Calculated properties

r²SCAN gives an O atom (bonded to 1 In, 1 Ga and 2 Zn; 3.68 Å from the defect) at an O vacancy (charge +2; the missing O was bonded to 1 In, 1 Ga and 2 Zn; nearest metals Zn at 1.8 Å, Zn at 1.8 Å, Ga at 2.7 Å, In at 3.0 Å and Zn at 3.0 Å) in a-InGaZnO4 (cooling rate 3 K/ps) (remark: not checked against measurements; a learned potential made the glass; includes a lasting rearrangement of the glass; without the cell's charged background, about 0.2 eV higher per unit of positive charge; with the core hole its sign may differ) a ΔE_B(O 1s, initial state) with respect to the pristine-film O average of 0.55 eV and an initial-state chemical shift of the O 1s XPS binding energy from the same atom's defect-free value of 0.16 eV.